Ga<sub>3</sub>CdLiAs<sub>4</sub> (P-43m, No. 215) (temperature: 300) was studied in Boltzmann equation in PET-MAD, on a structure that the potential relaxed and DFT didn't, where its share of the lattice thermal conductivity that is tunnelling between modes at 300 K by the Boltzmann equation in a learned potential equals 1.16 %, its share of the heat-carrying phonons' scattering that is by four-phonon collisions at 300 K by the Boltzmann equation in a learned potential equals 11.1 %, its free path beyond which half of the heat is carried at 300 K by the Boltzmann equation in a learned potential equals 125.3 nm, its lattice thermal conductivity along a at 300 K by the Boltzmann equation in a learned potential equals 11.06 W/(m K), its lattice thermal conductivity along b at 300 K by the Boltzmann equation in a learned potential equals 11.06 W/(m K) and its lattice thermal conductivity along c at 300 K by the Boltzmann equation in a learned potential equals 11.06 W/(m K).
Ni<sub>4</sub>Co<sub>2</sub>TiHf<sub>3</sub>Mg<sub>2</sub>Sb<sub>6</sub> (P3m1, No. 156) was studied in DFT-r2SCAN, where its magnetic moment equals 0.00 μB per atom.
Within strained cells' stresses (r²SCAN), SnGeTe<sub>2</sub> (R3m, No. 160) (temperature: 900, bands: hse06, carriers: holes, doping: 19) is found to have a longitudinal modulus, as AMSET was given it of 57 GPa.
Within G₀W₀@r²SCAN (with r²SCAN's spin-orbit coupling added), Ca<sub>4</sub>LiNaSb<sub>2</sub>O<sub>2</sub> (P2/m, No. 10) is found to have a calculated least direct gap by G0W0 with spin-orbit coupling of 2.19 eV and a calculated excess of the least direct gap over the band gap by G0W0 with spin-orbit coupling of 0.00 eV.
Re<sub>3</sub>MoB<sub>4</sub> (P-6m2, No. 187) was studied in time-dependent r²SCAN, where its main peak of electron energy loss by TDDFT equals 27.0 eV.
Within r²SCAN+rVV10, Ga<sub>2</sub>LiAsTe<sub>2</sub> (I-4m2, No. 119) is found to have a density of 4.94 g/cm³, an energy above competing phases of 28 meV/atom and a cohesive energy of 3.22 eV/atom.
Within r²SCAN, for the best-conducting or the mean polarisation, Mn<sub>2</sub>Pa (I4/mmm, No. 139) (remark: above a zero of ε1 at 0.39 eV that is too damped to count) is found to have an energy of the lowest plasmon for the best-conducting or the mean polarisation of 14.42 eV.
Within r²SCAN+rVV10, the (100) Sn<sub>3</sub>As<sub>4</sub> surface (P-43m, No. 215) is found to have a surface energy of 0.58 J/m².